DFT results

Crystal & Case & Method & Remark & Result \\
\hline
CH$_{3}$CH$_{2}$CH$_{3}$* → CH$_{3}$CH$_{2}$CH$_{2}$* + H* on Ru(10$\bar{1}$1) & - & optB88-vdW//rev-vdW-DF2 & not checked against measurements & ΔE$_{r}$ (each adsorbed species calculated separately) -0.28 eV \\
CH$_{3}$OH(a) → CH$_{2}$OH(a) + H(a) on the Mo(110) surface with a preadsorbed fluorine density of 10.7 atoms/nm² & 1.12 nm² cell & optB88-vdW//rev-vdW-DF2 & not checked against measurements; the layer rearranges into a lower form than its reference; the layer rearranges into a higher form than its reference, and a lower one may exist; the layer has a lower arrangement that the search missed & ΔE$_{r}$ (each adsorbed species calculated separately) 0.09 eV \\
clean Ir(111) & reaction HfCl4 → HfCl3* + Cl*, 1.02 nm² cell & RPBE//r2SCAN+rVV10 & not checked against measurements & ΔE$_{rxn}$ (separated reactants → adsorbed products) 0.33 eV \\
amorphous SiO$_{2}$ film surface with an areal OH density of 4.1/nm² & reaction Ru(tmm)(CO)3 → Ru(tmm)(CO)2* + CO (Ru(tmm)(CO)3 = tricarbonyl(trimethylenemethane)ruthenium) at a full inhibitor layer of butanoic acid (bound by nPrCOOH + OH* → C4H7O2* + H2O; 3.4 per nm²), 1.45 nm² cell & rev-vdW-DF2//r2SCAN+rVV10 & not checked against measurements; one patch of a glass that a learned potential made; the separated products may be too high; the slab has a lower form & overall reaction energy, separated reactants to separated products 1.65 eV \\
the reaction CF3C(O)2CC(CF3)O* → CC(CF3)O* + CF3C(O)O* on Rh(211) & - & r2SCAN+rVV10//rev-vdW-DF2 & not checked against measurements; the slab's lower magnetic state isn't used & ΔE$_{r}$ (each adsorbed species calculated separately) -1.77 eV \\
reaction ring-C6* → chain-C6* on Co/Si-terminated CoSi(100) & chain-C6: a chain of bare carbon atoms, ring-C6: a ring of bare carbon atoms & rev-vdW-DF2 & not checked against measurements; the surface itself rearranges & ΔE$_{r}$ (each adsorbed species calculated separately) -1.02 eV \\